compound & space group & case & theory & distance from the Rh atom to its nearest neighbour, As (charge -1) [Å] & displacement of the Rh atom from the lattice site (charge -1) [Å] \\
\hline
cubic BAs & F-43m & Rh on B's site & HSE & 2.26 & 0.28 \\